Computed values

Ca2Au2In3Al (Cm) / DFT-r2SCAN / Au 5d orbital occupancy per atom 9.6 / occupied Au 5d band center relative to the Fermi level -5.28 eV / In 5s orbital occupancy per atom 1.3 / occupied In 5s band center relative to the Fermi level -5.78 eV / In 5p orbital occupancy per atom 2.5 / occupied In 5p band center relative to the Fermi level -2.87 eV
Ti6CoSe2 (P-62m) / DFT-r2SCAN / Ti 3d orbital occupancy per atom 3.0 / occupied Ti 3d band center relative to the Fermi level -1.65 eV / Co 3d orbital occupancy per atom 7.8 / occupied Co 3d band center relative to the Fermi level -2.31 eV / Se 4p orbital occupancy per atom 4.5 / occupied Se 4p band center relative to the Fermi level -5.91 eV
K2InPuCl6 (P2_1/c) / r2SCAN+U / Pu 5f orbital occupancy per atom 5.2 / occupied Pu 5f band centre relative to the VBM -0.56 eV / Cl 3p orbital occupancy per atom 5.5 / occupied Cl 3p band centre relative to the VBM -2.75 eV
CaScIn2 (Fm-3m) / DFT-r2SCAN / Sc 3d orbital occupancy per atom 1.8 / occupied Sc 3d band center relative to the Fermi level -1.58 eV / In 5s orbital occupancy per atom 1.4 / occupied In 5s band center relative to the Fermi level -5.70 eV / In 5p orbital occupancy per atom 2.6 / occupied In 5p band center relative to the Fermi level -2.15 eV
C8H11Cl2NPtSe (P-1) / r2SCAN+rVV10 / C 2p orbital occupancy per atom 2.9 / occupied C 2p band centre relative to the VBM -5.04 eV / Se 4p orbital occupancy per atom 3.6 / occupied Se 4p band centre relative to the VBM -3.82 eV / Cl 3p orbital occupancy per atom 5.5 / occupied Cl 3p band centre relative to the VBM -2.39 eV
Ba2AlNbS6 (R-3m) / DFT-r2SCAN / Ba 5p orbital occupancy per atom 6.0 / occupied Ba 5p band centre relative to the VBM -12.83 eV / Al 3p orbital occupancy per atom 1.8 / Nb 4d orbital occupancy per atom 3.8 / S 3p orbital occupancy per atom 4.9 / occupied S 3p band centre relative to the VBM -2.56 eV
MgFeZn (Imma) / DFT-r2SCAN / Fe 3d orbital occupancy per atom 6.9 / occupied Fe 3d band center relative to the Fermi level -2.47 eV / Zn 3d orbital occupancy per atom 10 / occupied Zn 3d band center relative to the Fermi level -7.44 eV
NiPdCuAl (I-4m2) / DFT-r2SCAN / Ni 3d orbital occupancy per atom 9.0 / occupied Ni 3d band center relative to the Fermi level -1.63 eV / Pd 4d orbital occupancy per atom 9.4 / occupied Pd 4d band center relative to the Fermi level -3.90 eV / Cu 3d orbital occupancy per atom 9.7 / occupied Cu 3d band center relative to the Fermi level -2.92 eV
AcPtI (P-3m1) / r2SCAN+rVV10 / Pt 5d orbital occupancy per atom 9.0 / occupied Pt 5d band centre relative to the VBM -2.70 eV / Ac 6d orbital occupancy per atom 1.9 / Ac 5f orbital occupancy per atom 0.4 / occupied Ac 5f band centre relative to the VBM -2.66 eV / I 5p orbital occupancy per atom 5.2
Ni7SbP2 (I4/mmm) / DFT-r2SCAN / Ni 3d orbital occupancy per atom 8.9 / occupied Ni 3d band center relative to the Fermi level -2.33 eV / Sb 5s orbital occupancy per atom 1.6 / occupied Sb 5s band center relative to the Fermi level -11.21 eV / Sb 5p orbital occupancy per atom 3.7 / occupied Sb 5p band center relative to the Fermi level -5.37 eV
Zr2Ru3Al (P4/mmm) / DFT-r2SCAN / Zr 4d orbital occupancy per atom 2.9 / occupied Zr 4d band center relative to the Fermi level -2.63 eV / Ru 4d orbital occupancy per atom 7.4 / occupied Ru 4d band center relative to the Fermi level -2.27 eV / Al 3p orbital occupancy per atom 2.0 / occupied Al 3p band center relative to the Fermi level -3.41 eV
NaTe3 (P-3c1) / r2SCAN+rVV10 / Te 5s orbital occupancy per atom 1.9 / occupied Te 5s band centre relative to the VBM -10.83 eV / Te 5p orbital occupancy per atom 4.3 / occupied Te 5p band centre relative to the VBM -2.42 eV
Zr6MnP2 (P-62m) / DFT-r2SCAN / Zr 4d orbital occupancy per atom 3.1 / occupied Zr 4d band center relative to the Fermi level -1.77 eV / Mn 3d orbital occupancy per atom 5.7 / occupied Mn 3d band center relative to the Fermi level -2.37 eV / P 3p orbital occupancy per atom 3.8 / occupied P 3p band center relative to the Fermi level -3.86 eV
In2Hf3S6 (C2/m) / DFT-r2SCAN / In 5s orbital occupancy per atom 1.6 / occupied In 5s band center relative to the Fermi level -4.45 eV / In 5p orbital occupancy per atom 1.3 / Hf 5d orbital occupancy per atom 2.7 / S 3p orbital occupancy per atom 4.6 / occupied S 3p band center relative to the Fermi level -4.31 eV
Rb2CoTe2 (Ibam) / r2SCAN+rVV10 / Te 5p orbital occupancy per atom 5.1 / occupied Te 5p band centre relative to the VBM -1.61 eV
CuInGa (Pmmm) / DFT-r2SCAN / Cu 3d orbital occupancy per atom 9.7 / occupied Cu 3d band center relative to the Fermi level -3.66 eV / In 5s orbital occupancy per atom 1.1 / occupied In 5s band center relative to the Fermi level -5.83 eV / In 5p orbital occupancy per atom 2.1 / occupied In 5p band center relative to the Fermi level -3.72 eV
Ce2Pt2Pb (P4/mbm) / DFT-r2SCAN / Ce 5d orbital occupancy per atom 2.2 / occupied Ce 5d band center relative to the Fermi level -2.87 eV / Ce 4f orbital occupancy per atom 1.2 / occupied Ce 4f band center relative to the Fermi level -0.53 eV / Pt 5d orbital occupancy per atom 8.9 / occupied Pt 5d band center relative to the Fermi level -3.41 eV
GdAcV2O8 (I-4m2) / DFT-r2SCAN / Gd 5d orbital occupancy per atom 1.1 / occupied Gd 5d band centre relative to the VBM -2.42 eV / Gd 4f orbital occupancy per atom 7.1 / occupied Gd 4f band centre relative to the VBM -2.50 eV / Ac 6d orbital occupancy per atom 1.0 / occupied Ac 6d band centre relative to the VBM -2.42 eV
Sc3RuRh2Ga3 (P-62m) / DFT-r2SCAN / Ga 4s orbital occupancy per atom 1.2 / occupied Ga 4s band center relative to the Fermi level -6.75 eV / Ga 4p orbital occupancy per atom 2.2 / occupied Ga 4p band center relative to the Fermi level -2.85 eV
RbBeBr3 (C2/m) / r2SCAN+rVV10 / Rb 4p orbital occupancy per atom 6.0 / occupied Rb 4p band centre relative to the VBM -9.10 eV / Br 4p orbital occupancy per atom 5.4 / occupied Br 4p band centre relative to the VBM -1.30 eV
Rb2LaPaSe4 (P2/m) / r2SCAN+rVV10 / Rb 4p orbital occupancy per atom 6.0 / occupied Rb 4p band center relative to the Fermi level -12.65 eV / La 5d orbital occupancy per atom 1.8 / La 4f orbital occupancy per atom 0.2 / occupied La 4f band center relative to the Fermi level -3.12 eV / Pa 6d orbital occupancy per atom 2.3
RhAu2Zn4 (I4/mmm) / DFT-r2SCAN / Rh 4d orbital occupancy per atom 8.9 / occupied Rh 4d band center relative to the Fermi level -2.34 eV / Au 5d orbital occupancy per atom 9.8 / occupied Au 5d band center relative to the Fermi level -5.05 eV / Zn 3d orbital occupancy per atom 10 / occupied Zn 3d band center relative to the Fermi level -7.42 eV
CsNaPbS2 (C2/m) / r2SCAN+rVV10 / Cs 5p orbital occupancy per atom 6.0 / occupied Cs 5p band centre relative to the VBM -8.43 eV / Pb 6s orbital occupancy per atom 1.9 / occupied Pb 6s band centre relative to the VBM -6.87 eV / Pb 6p orbital occupancy per atom 1.7 / S 3p orbital occupancy per atom 5.0
ZrNiIn5 (P4/mmm) / DFT-r2SCAN / In 5p orbital occupancy per atom 2.1 / occupied In 5p band center relative to the Fermi level -3.91 eV
Sr2Ni3ZnGe4 (P-4m2) / DFT-r2SCAN / Ni 3d orbital occupancy per atom 8.9 / occupied Ni 3d band center relative to the Fermi level -1.82 eV / Zn 3d orbital occupancy per atom 9.9 / occupied Zn 3d band center relative to the Fermi level -7.51 eV / Ge 4s orbital occupancy per atom 1.6 / occupied Ge 4s band center relative to the Fermi level -8.66 eV
SrMgGaAl2 (Imm2) / DFT-r2SCAN / Ga 4s orbital occupancy per atom 1.3 / occupied Ga 4s band center relative to the Fermi level -6.68 eV / Ga 4p orbital occupancy per atom 2.9 / occupied Ga 4p band center relative to the Fermi level -2.31 eV / Al 3p orbital occupancy per atom 2.6 / occupied Al 3p band center relative to the Fermi level -2.61 eV
Ra2CdAs2 (Cmc2_1) / r2SCAN+rVV10 / Cd 4d orbital occupancy per atom 10 / occupied Cd 4d band centre relative to the VBM -8.53 eV / As 4s orbital occupancy per atom 1.8 / occupied As 4s band centre relative to the VBM -9.49 eV / As 4p orbital occupancy per atom 4.8 / occupied As 4p band centre relative to the VBM -1.32 eV
KEr(SO4)2 (P2_1/c) / DFT-r2SCAN / K 3p orbital occupancy per atom 6.0 / occupied K 3p band centre relative to the VBM -10.83 eV / Er 5d orbital occupancy per atom 1.2 / occupied Er 5d band centre relative to the VBM -4.26 eV / S 3p orbital occupancy per atom 1.2 / occupied S 3p band centre relative to the VBM -6.12 eV
FrY2CuS4 (Cmcm) / DFT-r2SCAN / Y 4d orbital occupancy per atom 1.8 / Cu 3d orbital occupancy per atom 9.7 / occupied Cu 3d band centre relative to the VBM -1.78 eV / S 3p orbital occupancy per atom 4.9 / occupied S 3p band centre relative to the VBM -3.00 eV
La4PdSn (P2_1/m) / DFT-r2SCAN / Sn 5s orbital occupancy per atom 1.3 / occupied Sn 5s band center relative to the Fermi level -7.18 eV / Sn 5p orbital occupancy per atom 2.8 / occupied Sn 5p band center relative to the Fermi level -1.93 eV
TlC6OF5 (P-1) / r2SCAN+rVV10 / Tl 6s orbital occupancy per atom 1.9 / occupied Tl 6s band centre relative to the VBM -3.47 eV / Tl 6p orbital occupancy per atom 0.5 / occupied Tl 6p band centre relative to the VBM -4.14 eV / C 2p orbital occupancy per atom 2.3 / occupied C 2p band centre relative to the VBM -6.36 eV
Rb2MgMnH6 (P-3m1) / DFT-r2SCAN / Rb 4p orbital occupancy per atom 6.0 / occupied Rb 4p band centre relative to the VBM -12.44 eV / Mn 3d orbital occupancy per atom 6.1 / occupied Mn 3d band centre relative to the VBM -1.53 eV / H 1s orbital occupancy per atom 1.4 / occupied H 1s band centre relative to the VBM -4.17 eV